{"compound": "Si", "space_group": "Fd-3m", "system": "ordered alloy with Be substituting for 1 of 16 Si atoms, electrically neutral F-43m cell of Si15Be, shear loading along [11-2] on (111), fully relaxed apart from the imposed shear", "method": "r2SCAN", "Si-Be bond length (most elongated bond of this type) under a shear strain of 17.5% [Å]": 2.268, "Si-Be bond length (most elongated bond of this type) under a shear strain of 21% [Å]": 2.279, "Si-Be bond length (most elongated bond of this type) under a shear strain of 24.5% [Å]": 2.297, "Si-Be bond length (most elongated bond of this type) under a shear strain of 28% [Å]": 2.319, "Si-Be bond length (most elongated bond of this type) under a shear strain of 31.5% [Å]": 2.345, "Si-Be bond length (most elongated bond of this type) under a shear strain of 35% [Å]": 2.371}